First-principles data

crystal  space group  theory  electron DOS mass [m_0]  hole DOS mass [m_0]  minimum energy separation to the next conduction band for states near the CBM [eV]  lightest principal electron mass [m_0]  maximum directional electron effective mass [m_0]  magnitude of the exchange splitting of the conduction band edge [eV]  experimental value
SiC  Pbam, #55  r2SCAN meta-GGA  0.85  1.13  0.94  0.31  1.02  0.00  SiC (α, P63mc): electron mass = 0.6 m_e (averaged effective mass)